Calculated properties

We ran r2SCAN-D4//PBE0-D3(BJ) on the gas-phase reaction BH2(NH2) → BH(NH2) + H (remark: not checked against measurements) and found that its BDE at 298 K is 421.9 kJ mol⁻¹.